Crystal & Space group & Case & Functional & Remark & Result \\
\hline
gas-phase dissociative ionization e⁻ + InMeEt → InMe + C2H5⁺ + 2 e⁻ & - & - & CCSD(T)//ωB97X-D3(BJ) & not checked against measurements & 0 K thermochemical limit for the reaction 8.93 eV \\
polar orthorhombic (Pca21) Hf0.5Zr0.5O2 with Sb on 12.5% of the cation sites and compensating vacancies on 3.12% of the O sites & - & stress-free, one quasi-random Hf14Zr14Sb4O62 cell, uniform polarization reversal with the polar and spacer layers swapping roles & DFT (LDA) & not checked against measurements & ferroelectric switching energy barrier 35.0 meV per formula unit; energy of the switched state relative to the initial state, with the dopant sites unchanged 28.6 meV per formula unit; ½ΔP on switching, c-axis component 43.6 μC/cm2 \\
Σ57 (445)[1-10] symmetric tilt grain boundary in fcc Al & - & - & DFT-r2SCAN & not checked against measurements & W$_{sep}$ 1.50 J/m² \\
a free-standing (11-20) film of 10 cation layers cut from wurtzite (P63mc) ZnO & - & with 2 H2O taken up on each face per 29 Å² cell & r²SCAN+rVV10 & not checked against measurements & relative polar displacement (film center/bulk, along P$_{bulk}$) 100 %; magnitude of the in-plane cation–anion polar displacement at the film center 0.626 Å; magnitude of the out-of-plane cation off-centering relative to the anions at the slab center 0.001 Å \\
Ta & Im-3m & Mn migration by the vacancy mechanism, path: the lowest for long-range travel, on Ta's site, paired with a vacancy of Ta & DFT-PBEsol & this method missed its lab check & activation volume for migration (positive when the barrier increases with pressure) 3.4 Å^3; lowest slope of migration energy vs. tensile biaxial strain in the (110) plane among hop orientations -54 meV/%; strain derivative of the migration barrier for biaxial strain in the (110) plane (tensile positive), maximum over orientations -29 meV/%; strain sensitivity of the diffusion (migration) barrier, ∂E$_{m}$/∂ε, uniaxial stress along [100], tension positive -11 meV/% \\
Sr-Mo co-doped m-ZrO$_{2}$ (P21/c), 3.12 cat% Sr and 3.12 cat% Mo & - & zero external stress, random alloy modelled by one Zr$_{30}$SrMoO$_{64}$ SQS & r²SCAN+rVV10 & not checked against measurements & Hill average of the bulk modulus, K$_{H}$ 155 GPa; G$_{H}$ 89 GPa \\
unmodified copper (111) & - & ordered monolayer of the phosphonic acid C12H27O3P (R-PO(OH)2 → RPO3H* + ½ H2, R = dodecyl), 3.64 × 10¹⁴ molecules/cm², 1 per cell & rev-vdW-DF2 & this kind of calculation missed its lab check & ML thickness (top atom of uncoated substrate to top atom of film, leaving out H) 12.6 Å \\
splitting of chemisorbed WOF$_{2}$ into adsorbed WF$_{2}$ and an oxygen adatom on Si-terminated WSi$_{2}$(112) with the tetragonal structure & - & - & RPBE//rev-vdW-DF2 & this method puts whole depositions too far uphill; the surface itself rearranges & ΔE of reaction with adsorbates at infinite separation -0.34 eV \\
amorphous InGaZnO4 (cooled at 270 K/ps) & - & O atom (bonded to 2 In and 1 Ga; 3.11 Å from the defect) at interstitial H (charge -1; as a hydroxyl; nearest metals Ga at 2.4 Å, In at 2.5 Å, Zn at 2.5 Å, In at 2.8 Å and In at 2.8 Å) & LAK on r²SCAN geometries & such values missed their lab check; a learned potential made the glass; metals trap two of the electrons, and in HSE06 such forms are almost never as stable as charge +1; includes a lasting rearrangement of the glass & C_Q (e²qQ/h) of ¹⁷O 5.50 MHz \\
IrO(CH$_{2}$CHCH$_{2}$)* dissociation to Ir(CH$_{2}$CHCH$_{2}$)* + O* at the (111) surface of iridium & - & - & rev-vdW-DF2 & this method missed its lab check & E$_{TS}$ − E$_{IS}$, with the adsorbed reactant as initial state 0.45 eV \\
isolated neutral Mo–Ta diatomic system & - & lowest electronic state found, head-on collision, vs. center-of-mass energy & scalar-relativistic LDA & not checked against measurements; lacks spin-orbit coupling, which matters here & minimum internuclear distance at a collision energy of 1 eV 1.598 Å; minimum internuclear distance at a collision energy of 3 eV 1.562 Å; minimum internuclear distance at a collision energy of 10 eV 1.476 Å; minimum internuclear distance at a collision energy of 30 eV 1.339 Å; minimum internuclear distance at a collision energy of 100 eV 1.136 Å \\
Si_Sc substitutional defect at the coincidence-site interface of Al$_{3}$Sc(111) and Ta-terminated WC-structured TaN(0001) & - & solute coverage 1 atom per 0.87 nm², 1:4 coincidence cell, 0° rotation, TaN strained -1.6% and -1.6% & DFT-r2SCAN & not checked against measurements; an idealized interface, with no sites tried inside the TaN & impurity segregation energy at the most favourable site with respect to a substitutional lattice site in bulk Al$_{3}$Sc (negative = exothermic) -1.18 eV \\
a-InZnO (In:Zn = 1:1) & - & O atom (bonded to 2 In and 2 Zn at 1.91 to 2.28 Å), defect-free quenched configuration #2 & HSE06 on r²SCAN geometries & such values missed their lab check; a learned potential made the glass & C_Q (e²qQ/h) of ¹⁷O -2.74 MHz \\
CsCl-type CdCa & - & r2SCAN-optimized geometry & r²SCAN + spin-orbit coupling & - & ballistic conductance per unit area across the (001) plane 0.591 ×10¹⁵ S/m²; ballistic conductance per unit area across the (110) plane 0.705 ×10¹⁵ S/m²; ballistic conductance per unit area across the (111) plane 0.763 ×10¹⁵ S/m² \\
gas-phase dissociative electron attachment e⁻ + BCpCl2 → BCpCl + Cl⁻ & - & - & r²SCAN-D4//ωB97X-D3(BJ) & not checked against measurements & 0 K thermochemical limit for the reaction 1.23 eV \\
180° domain wall on the (10$\bar{1}$0) plane in wurtzite Al$_{0.741}$Sc$_{0.130}$Y$_{0.130}$N & - & zigzag IDB* wall, 1 random configuration, cell size 216 sites & r²SCAN+rVV10 & - & a-axis lattice parameter (single domain) 3.262 Å; c-axis lattice constant of the single-domain state 5.050 Å \\
loss of SH⁺ from gaseous AlH(SH)⁺ to leave neutral AlH & - & - & ωB97M-V//ωB97X-D3(BJ) & not checked against measurements & E$_{diss}$ at 0 K 5.86 eV \\
gas-phase reaction WF6 + cyclo[NHSiH2NHSiH2] → W(NHSiH2NHSiH2F)F5 & - & second reactant: a molecular model of a silazane ring of two Si; surface modeled: silicon nitride & PBE0-D3(BJ)//ωB97X-D3(BJ) & not checked against measurements; a structure keeps a stray imaginary mode & Δ‡H at 298 K (singlet PES, referenced to separated reactants) -0.1 kJ/mol \\
the reaction Hf(NH)I2* → Hf(NH)I* + I* on Hf/N-terminated HfN(100) & - & - & optB88-vdW//rev-vdW-DF2 & this method puts whole depositions too far uphill; the program warned about an electronic state & ΔE of reaction with adsorbates at infinite separation -0.09 eV \\
fcc Ir(111) / Rh2Si-terminated MnP-type RhSi(101) junction & - & ordered bottom → top, 12:3 lateral supercell, strained ≤1.8%, close-packed directions in parallel & PBEsol + Landauer transport & the same calculation in r2SCAN missed its lab check on sharp joins of pure metals; an idealized interface; may not be converged; sensitive to the cell, as the crystal has few channels & specific resistance 5.71 fΩ m²; mean electron reflection probability for incidence from the lower Ir 93.8 %; mean interface reflection probability for electrons from the upper RhSi 40.6 %; Landauer G/A 0.1177 ×10¹⁵ S/m² \\
amorphous In-Ga-Zn-O (In:Ga:Zn = 1:2:1) & - & Zn atom (neighbours O at 1.92, 2.02, 2.05 and 2.43 Å; H at 1.70 Å; nearest metal Ga at 3.13 Å; 1.7 Å from the defect) at interstitial H (charge 0; as H on metal; nearest metals Zn at 1.7 Å, Ga at 2.5 Å, Ga at 2.8 Å, Ga at 2.9 Å and In at 2.9 Å) & DFT-r2SCAN & a learned potential made the glass; this form is never the stable one in HSE06 & s contribution to the local spin moment in the PAW sphere 0.006 electrons; l = 1 projected spin population in the atom's PAW augmentation sphere 0.021 electrons; local d spin magnetization in the PAW sphere 0.073 electrons \\
adsorbed Ag cluster of size n = 6 on Ru(0001) & - & most stable isomer lying flat on the surface & r²SCAN+rVV10 & the program warned about an electronic state & minimum Ag–Ag distance within the cluster 2.82 Å; nearest-neighbor distance to a surface Ru atom 2.72 Å; cluster charge by Bader (QTAIM) partitioning -0.09 e; cluster-projected net spin moment, Hirshfeld scheme 0.0 μ_B; E$_{adh}$ (vs. isolated cluster at its as-adsorbed geometry, positive if bound) 10.18 eV \\
gas-phase ion-pair formation e⁻ + AlMe(nPr) → Al(nPr)⁺ + CH3⁻ + e⁻ & - & - & CCSD(T)//ωB97X-D3(BJ) & not checked against measurements & 0 K thermochemical limit for the reaction 9.25 eV \\
aqueous complexation reaction [Ru(NH$_{2}$OH)$_{2}$(H$_{2}$O)$_{4}$]3+ + NH$_{2}$OH = [Ru(NH$_{2}$OH)$_{3}$(H$_{2}$O)$_{3}$]3+ + H$_{2}$O & - & ligand, in any protonation state: hydroxylamine & ωB97M-V/SMD//B3LYP-D4 with 12 explicit outer waters & this method missed its lab check; the method's mean absolute error on like measurements is 1.8 log units & log10 of the association constant at 25 °C 5.7; standard-state reaction Gibbs free energy (25 °C) -32.6 kJ/mol \\
SbO + OH dissociation channel of the isolated SbO(OH) molecule & - & - & CCSD(T)//ωB97X-D3(BJ) & not checked against measurements & 0 K bond dissociation energy 3.69 eV \\
cubic perovskite NbBaO$_{3}$ & - & r2SCAN-optimized geometry & r²SCAN + spin-orbit coupling + Boltzmann transport with a constant relaxation time & the same calculation in r2SCAN missed its lab check on Hall coefficients for a constant mean free path & low-field Hall coefficient R$_{0}$ at T = 295 K -3.17 ×10⁻¹⁰ m³/C \\
amorphous Ta$_{2}$N with one Ta atom replaced by La & - & avg. over sites & DFT-r2SCAN & not checked against measurements; a learned potential made the glass & substitution energy relative to bulk La and bulk Ta 1.59 eV \\
ZrHfO$_{4}$ & Pc & Cu$_{\mathrm{Hf}}$, net magnetization 2 μB (q = -1), 1 μB (q = -2) & DFT-HSE06 & the host also self-traps holes; such energies were too low in their lab check & vertical PL energy, valence band hole captured by the defect at q = -2 0.47 eV; vertical hole photoionization energy of the defect in charge state -1 2.42 eV \\
the aqueous oxidation of the Ge-Si bond of Ge(SiH3)(OH)2-SiH3 (a cluster model of SiGe) by peracetic acid & - & 3 further explicit waters, etchant at 1 mol/L, multistep oxidation & r²SCAN-D4/SMD//B3LYP-D4 & this method missed its lab check; the change with temperature is unreliable; ωB97M-V's barriers for Ge and SiGe are far above those from measured etch rates & base-10 logarithm of the per-bond Eyring rate in s⁻¹ at 80 °C and an etchant concentration of 1 mol L⁻¹ 1.2 \\
formation of GeCl$_{3}$ and SiH$_{3}$Cl from GeCl$_{4}$ and SiH$_{3}$ via gas-phase abstraction & - & - & ωB97M-V//ωB97X-D3(BJ) & - & enthalpy change from reactants to products at 298 K -80.8 kJ/mol; Gibbs free energy of reaction at 100 °C and 1 bar -88.7 kJ/mol; Gibbs free energy of reaction at 200 °C and 1 bar -90.7 kJ/mol; Gibbs free energy of reaction at 300 °C and 1 bar -92.6 kJ/mol; Gibbs free energy of reaction at 400 °C and 1 bar -94.5 kJ/mol \\
amorphous Si3N4 with 4.3 NH2 and 4.3 NH per nm² & - & Al atom (bonded to O and 2 C, and to N of the surface) of intact adsorbed AlMe2(OiPr), coverage 0.86 per nm² & r²SCAN+rVV10 & one small patch, and a learned potential made the glass; the surface is metastable, as it has a lower form & bond length d(Al-O) 1.77 Å; bond length d(Al-C) 1.97 Å; interatomic distance of the Al-N bond (adsorbate to substrate) 2.02 Å; height along the surface normal, measured from the adsorbate-free slab's topmost heavy atom 0.6 Å \\
Si on Ga's site near the interface of amorphous SiO2 on amorphous InGaZnO4 & - & 2.5 Å into the amorphous InGaZnO4 from interface 1 & TASK & one site in one model; shallow levels aren't counted & thermodynamically stable charge state for all Fermi levels in the gap of amorphous InGaZnO$_{4}$ 1 e \\